Calculated properties

With RPBE//r2SCAN+rVV10, we obtain for the etch step (*Ge)3GeBr + HCl(g) → (*Ge)2GeBrCl + *GeH (HCl breaking the Ge-Ge back bond) on Ge(111) with a full layer of H, one on each top Ge atom (lateral cell area of 1.25 nm²) (remark: not checked against measurements) an adsorption energy before reaction (negative if bound) of -0.02 eV and an energy of the product relative to the separated reactants of 1.11 eV.

Calculations on the reaction AlCl3(g) → AlCl2* + Cl* (dissociative adsorption; AlCl2 goes to the N atom and Cl to the Ga atom) at two top atoms that face each other across a trough (bare Ga and bare N) on bare GaN(10-10) (1.32 nm² slab cell) with r2SCAN+rVV10 (remark: not checked against measurements) yield an adsorption energy before reaction (negative if bound) of -3.42 eV and an E(product) − E(separated reactants) of -3.27 eV.

Calculations on the reaction N-H* + Ge(NMe2)4 → N-Ge(NMe2)3* + HNMe2 (first ligand exchange) on β-Si3N4(0001) with 6.0 NH2 and 6.0 NH per nm² (1.50 nm² cell) with HSE06-D3(BJ)//r2SCAN+rVV10 with a ωB97M-V cluster correction (remark: not checked against measurements) yield a reactant adsorption energy (negative if bound) of -0.77 eV, a ΔE_rxn (separated reactants → separated products) of -0.38 eV, an energy of reaction with all products still adsorbed, relative to the isolated reactants of -0.85 eV and an E_des of the gas-phase product of 0.47 eV.

Calculations on the ligand transfer F* + AlF(CH3)2 → CH3* + AlF2(CH3), which hands CH3 to a top Zn atom (originally bonded to 4 F and 1 O) on fluorinated wurtzite ZnO(10-10) with 11.9 F/nm² (lateral cell area of 1.34 nm²) with rev-vdW-DF2//r2SCAN+rVV10 (remark: not checked against measurements; the surface is metastable, as it has a lower form) yield an adsorption energy before reaction (negative if bound) of -1.44 eV, a ΔE_rxn (separated reactants → separated products) of -0.50 eV, an energy of the adsorbed products relative to the separated reactants, before desorption of -1.90 eV, a desorption energy of the volatile product of 1.40 eV and a reaction energy from the separated reactants to the separated products, in the surface's lowest form found of -0.69 eV.

With HSE06-D3(BJ)//r2SCAN+rVV10, we obtain for the ligand transfer F* + SiCl3(CH3) → Cl* + SiFCl2(CH3), which hands Cl to a top Zr atom (originally bonded to 5 F and 3 O) on m-ZrO2(-111) fluorinated to 18.0 F per nm² (lateral cell area of 1.33 nm²) (remark: not checked against measurements; the starting site has a lower form; the surface is metastable, as it has a lower form) an adsorption energy before reaction (negative if bound) of -0.64 eV, a ΔE_rxn (separated reactants → separated products) of -0.14 eV, an energy of the adsorbed products relative to the separated reactants, before desorption of -0.37 eV and a desorption energy of the volatile product of 0.23 eV.

With rev-vdW-DF2//r2SCAN+rVV10, we obtain for the ligand transfer O* + NbCl5 → O-NbCl4* + Cl*, which hands Cl to a top Ga atom (originally bonded to 3 O) on clean β-Ga2O3(010) (lateral cell area of 1.37 nm²) (remark: not checked against measurements; the surface is metastable, as it has a lower form) an adsorption energy before reaction (negative if bound) of -3.07 eV.

Calculations on the etch step COF2(g) → CO (on 1 C) + 2 F (each on 1 Si) (COF2 breaking its C-F bond) on bare 4H-SiC(11-20) (lateral cell area of 1.07 nm²) with RPBE//r2SCAN+rVV10 (remark: not checked against measurements) yield an adsorption energy before reaction (negative if bound) of 0.14 eV and an energy of the product relative to the separated reactants of -3.95 eV.

Calculations on the reaction Y-O-H* + SiH3(NiPr2) → Y-O-SiH3* + HNiPr2 (next cycle's ligand exchange; following O-H* + YCp3 → O-Y(C5H5)2* + CpH and then O-Y(C5H5)2* + H2O → O-Y(C5H5)(OH)* + CpH and then O-Y(C5H5)(OH)* + H2O → O-Y(OH)2* + CpH; the grafted Y is bonded to three O and one OH of the surface) on hydroxylated α-cristobalite SiO2(101) (single silanols, 4.9 OH/nm²) (periodic cell with a 1.63 nm² cross section) with HSE06-D3(BJ)//r2SCAN+rVV10 (remark: not checked against measurements; a surface group had already gained or lost an atom, unlike in the equation; the reference surface relaxed to a lower form; the starting fragment isn't quite the equation's) yield a reactant adsorption energy (negative if bound) of -0.82 eV, a ΔE_rxn (separated reactants → separated products) of -0.91 eV, an energy of reaction with all products still adsorbed, relative to the isolated reactants of -1.34 eV and an E_des of the gas-phase product of 0.43 eV.

Calculations on the reaction B(CH3)3(g) → B(CH3)2* + CH3* (dissociative adsorption) at the two atoms of one dimer (bare C and bare C) on diamond(001)-2×1 with the rest of the surface covered by H (1.01 nm² slab cell) with ωB97M-V//r2SCAN+rVV10 (remark: not checked against measurements) yield an adsorption energy before reaction (negative if bound) of -0.47 eV and an E(product) − E(separated reactants) of -2.58 eV.

Calculations on the ligand transfer F* + AlCl(CH3)2 → Cl* + AlF(CH3)2, which hands Cl to a top Zr atom (originally bonded to 6 F) on ZrF4 (β polymorph), (-111) surface (lateral cell area of 1.80 nm²) with ωB97M-V//r2SCAN+rVV10 (remark: not checked against measurements) yield an adsorption energy before reaction (negative if bound) of -1.34 eV, a ΔE_rxn (separated reactants → separated products) of 0.08 eV, an energy of the adsorbed products relative to the separated reactants, before desorption of -1.40 eV and a desorption energy of the volatile product of 1.48 eV.

Calculations on the etch step H2O2(g) → H2O (near the surface, with no covalent bond to it) + O (on the site's neighbour Si and a further Si), with the surface's Si-Si parted (the first reaction of H2O2 near the Ge-Si back bond of (*Ge)(*Si)(*SiH)GeH) on (100)-oriented Si0.5Ge0.5 with a 2×1 surface whose dimer atoms each carry one H (near the site: one Si that starts bonded to Si at 2.34, Si at 2.36, Si at 2.39 and Ge at 2.40 Å, 1.22 nm² cell) with r2SCAN+rVV10 (remark: not checked against measurements; one random arrangement of the alloy) yield a reactant adsorption energy (negative if bound) of -0.31 eV and an energy change on forming the product from the separated reactants of -4.95 eV.

Calculations on the reaction O-H* + Si2H6 → O-SiH3* + SiH4 (first ligand exchange) on OH-covered a-InGaZnO4 with 6.9 OH sites per nm² (periodic cell with a 1.16 nm² cross section) with RPBE//r2SCAN+rVV10 (remark: not checked against measurements; one patch of a glass that a learned potential made) yield a reactant adsorption energy (negative if bound) of 0.23 eV, a ΔE_rxn (separated reactants → separated products) of -0.74 eV, a final-state energy with the by-product desorbed, referenced to the isolated reactants (best site found) of -0.74 eV, an energy of reaction with all products still adsorbed, relative to the isolated reactants of -0.46 eV and an E_des of the gas-phase product of -0.28 eV.

With r2SCAN+rVV10, we obtain for the ligand transfer O* + GeF4 → O-GeF3* + F*, which hands F to a top Mg atom (originally bonded to 5 O) on clean MgO(100) surface (lateral cell area of 1.41 nm²) (remark: not checked against measurements) an adsorption energy before reaction (negative if bound) of -2.47 eV and an energy of the product relative to the separated reactants of -0.21 eV.

With r2SCAN+rVV10, we obtain for the reaction H2(g) → H* + H* (dissociative adsorption; H goes to the N rest atom and H to the In adatom) at an adatom and the nearest rest atom (bare In and bare N) on clean InN(000-1)-(2×2) surface with In adatoms (1.30 nm² slab cell) (remark: not checked against measurements) an adsorption energy before reaction (negative if bound) of -0.10 eV and an E(product) − E(separated reactants) of -2.69 eV.

Calculations on the ligand transfer F* + Hhfac → hfac* + HF, which hands hfac to the added Zn atom (originally bonded to 5 F) on ZnF2(110) with a single extra ZnF2 formula unit (lateral cell area of 1.65 nm²) with HSE06-D3(BJ)//r2SCAN+rVV10 (remark: not checked against measurements) yield an adsorption energy before reaction (negative if bound) of -1.25 eV, a ΔE_rxn (separated reactants → separated products) of -0.83 eV, an energy of the adsorbed products relative to the separated reactants, before desorption of -1.15 eV and a desorption energy of the volatile product of 0.32 eV.

Calculations on the ligand transfer F* + Hhfac → hfac* + HF, which hands hfac to the added Al atom (originally bonded to 5 F) on (01-12) face of α-AlF3 after addition of one AlF3 formula unit (lateral cell area of 1.92 nm²) with rev-vdW-DF2//r2SCAN+rVV10 (remark: not checked against measurements) yield an adsorption energy before reaction (negative if bound) of -1.50 eV, an energy of the adsorbed products relative to the separated reactants, before desorption of 0.52 eV and a reaction energy from the separated reactants to the separated products, in the surface's lowest form found of -0.42 eV.